Simulation summary

compound & system & method & remark & result \\
\hline
amorphous oxide with a metal composition of In:Ga:Zn = 5:1:6 & O atom (of a hydroxyl; neighbours Zn at 2.06 Å (which has 4 O), Zn at 2.11 Å (4 O), In at 2.25 Å (6 O); H at 1.001 Å; 1.0 Å from the defect) at interstitial H (charge +1; as a hydroxyl; nearest metals Zn at 2.4 Å, Zn at 2.5 Å, In at 2.5 Å, Zn at 2.5 Å and Ga at 2.6 Å) & LAK on r2SCAN geometries & such values missed their lab check; a learned potential made the glass & quadrupole coupling C_Q of ¹⁷O 4.56 MHz; field-gradient asymmetry η 0.80 \\
one N atom replacing one O atom in a-InGaZnO$_{4}$ cooled at a rate of 270 K ps⁻¹ & at an O site originally bonded to Zn at 1.87 Å, Zn at 1.98 Å, In at 2.08 Å, In at 2.22 Å & DD-PBE0 & a learned potential made the glass; not checked against measurements, and a related check on crystals missed; one site in one model & reaction energy of filling the O vacancy (negative if favourable) (from ½N2, charge 0 when empty and -1 when filled, Fermi level at the conduction band minimum) -0.21 eV; reaction energy of filling the O vacancy (negative if favourable) (from ½N2, charge +2 when empty and -1 when filled, Fermi level at the conduction band minimum) -1.77 eV \\
gas-phase EI fragmentation pathway AlF$_{2}$ + e⁻ → AlF + F⁺ + 2e⁻ & - & r2SCAN-D4//ωB97X-D3(BJ) & not checked against measurements & thermochemical threshold energy at 0 K 22.32 eV \\
amorphous oxide with a metal composition of In:Ga:Zn = 4:2:3 & In atom (with a share of the trapped electrons; neighbours O at 2.12, 2.13, 2.13 and 2.14 Å; nearest metal In at 2.89 Å; 2.88 Å from the defect) at interstitial H (charge -1; as a hydroxyl; nearest metals Zn at 2.4 Å, Zn at 2.4 Å, Ga at 2.5 Å, Zn at 2.6 Å and Ga at 2.8 Å) & r2SCAN meta-GGA & not checked against measurements; a learned potential made the glass; it may ionize in a larger cell; metals trap two of the electrons, and in HSE06 such forms are almost never as stable as charge +1; without the cell's charged background, about 0.2 eV higher per unit of positive charge; with the core hole its sign may differ & initial-state In 1s binding-energy shift (relative to its element's mean in the defect-free film) 0.13 eV; initial-state In 1s binding-energy shift (relative to the same atom without the defect) 0.31 eV \\